Calculated properties

r2SCAN gives Sr2Pt3ZnSi4 (space group P-4m2) a nearest-neighbour Pt–Si distance of 2.45 Å, a nearest-neighbour Zn–Si distance of 2.53 Å and a nearest-neighbour Sr–Si distance of 3.24 Å. r2SCAN predicts that CaPdZnSn2 (space group I-4m2) has a nearest-neighbour Pd–Sn distance of 2.67 Å, a nearest-neighbour Zn–Sn distance of 2.67 Å and a nearest-neighbour Ca–Sn distance of 3.44 Å. r2SCAN predicts that Mn2RuRh (space group P4/mmm) has a nearest-neighbour Mn–Rh distance of 2.61 Å and a nearest-neighbour Mn–Ru distance of 2.61 Å. r²SCAN+rVV10 predicts that Ag2CoV2Te6 (space group C2/m) has a nearest-neighbour Co–Te distance of 2.58 Å, a nearest-neighbour Ag–Te distance of 2.69 Å and a nearest-neighbour V–Te distance of 2.69 Å. r2SCAN predicts that Hf3Cu2Al7 (space group R-3m) has a nearest-neighbour Cu–Al distance of 2.47 Å, an Al–Al nearest-neighbor distance of 2.57 Å, a nearest-neighbour Hf–Al distance of 3.03 Å and a nearest-neighbour Hf–Cu distance of 3.03 Å. r²SCAN+rVV10 predicts that Ga2ZrF6 (space group C2/m) has a nearest-neighbour Zr–F distance of 2.01 Å and a nearest-neighbour Ga–F distance of 2.12 Å. r2SCAN predicts that ZrPdCuAl (space group P63mc) has a nearest-neighbour Cu–Al distance of 2.56 Å, a nearest-neighbour Pd–Al distance of 2.56 Å and a nearest-neighbour Zr–Cu distance of 2.74 Å. r²SCAN+rVV10 predicts that C24H26Cd2N4O10 (space group P-1) has a nearest-neighbour H–O distance of 0.97 Å, a nearest-neighbour N–H distance of 1.03 Å, a nearest-neighbour H–C distance of 1.08 Å, a nearest-neighbour C–O distance of 1.25 Å, a nearest-neighbour N–C distance of 1.33 Å and a C–C nearest-neighbor distance of 1.38 Å. r²SCAN+U predicts that La4FeGa3O12 (space group P-1) has a nearest-neighbour Ga–O distance of 1.97 Å, a nearest-neighbour Fe–O distance of 2.01 Å and a nearest-neighbour La–O distance of 2.41 Å. r²SCAN+rVV10 gives Ba4PbBr3 (space group I4/mmm) a nearest-neighbour Ba–Pb distance of 3.37 Å and a nearest-neighbour Ba–Br distance of 3.38 Å. r²SCAN+rVV10 gives Cs2PdBr3Cl (space group Amm2) a nearest-neighbour Pd–Cl distance of 2.34 Å, a nearest-neighbour Pd–Br distance of 2.44 Å and a nearest-neighbour Cs–Cl distance of 3.49 Å. r2SCAN predicts that Sc3Ti (space group P63/mmc) has a nearest-neighbour Sc–Ti distance of 3.13 Å. r2SCAN gives Sc4GaGeC2 (space group P-6m2) a nearest-neighbour Sc–C distance of 2.27 Å, a nearest-neighbour Sc–Ge distance of 2.98 Å and a nearest-neighbour Sc–Ga distance of 3.07 Å. r²SCAN+rVV10 gives Ba4PuS6 (space group R-3c) a nearest-neighbour Pu–S distance of 2.69 Å and a nearest-neighbour Ba–S distance of 3.11 Å. r2SCAN gives Sc5GaS4 (space group I4/m) a nearest-neighbour Sc–S distance of 2.62 Å and a nearest-neighbour Sc–Ga distance of 2.64 Å. r²SCAN+U+rVV10 gives CsTlWCl6 (space group P312) a nearest-neighbour W–Cl distance of 2.40 Å, a nearest-neighbour Tl–Cl distance of 3.15 Å and a nearest-neighbour Cs–Cl distance of 3.41 Å. r2SCAN predicts that RhPt2Sn4 (space group C2/m) has a nearest-neighbour Rh–Sn distance of 2.67 Å and a nearest-neighbour Pt–Sn distance of 2.70 Å. r2SCAN predicts that Sc10Ge3Te3 (space group P-62m) has a nearest-neighbour Sc–Ge distance of 2.77 Å, a Sc–Sc nearest-neighbor distance of 2.81 Å and a nearest-neighbour Sc–Te distance of 2.81 Å. r2SCAN gives Sr4NiSn8 (space group Pmm2) a nearest-neighbour Ni–Sn distance of 2.55 Å, a Sn–Sn nearest-neighbor distance of 2.96 Å and a nearest-neighbour Sr–Sn distance of 3.35 Å. r2SCAN predicts that Ba4PdIn3 (space group Pmm2) has a nearest-neighbour Pd–In distance of 2.76 Å, an In–In nearest-neighbor distance of 2.94 Å, a nearest-neighbour Ba–Pd distance of 3.46 Å and a nearest-neighbour Ba–In distance of 3.49 Å. r²SCAN+rVV10 predicts that Y4Sb3 (space group I-43d) has a nearest-neighbour Y–Sb distance of 3.08 Å. r²SCAN+U predicts that Mn5Sn(PO4)6 (space group P1) has a nearest-neighbour P–O distance of 1.49 Å, a nearest-neighbour Mn–O distance of 1.85 Å and a nearest-neighbour Sn–O distance of 1.99 Å. r²SCAN+rVV10 predicts that ordered Mg0.5Cd0.5Br2 (space group C2/m) has a nearest-neighbour Mg–Br distance of 2.68 Å and a nearest-neighbour Cd–Br distance of 2.76 Å. r2SCAN gives FeCoPt2 (space group P4/mmm) a nearest-neighbour Co–Pt distance of 2.67 Å and a nearest-neighbour Fe–Pt distance of 2.67 Å.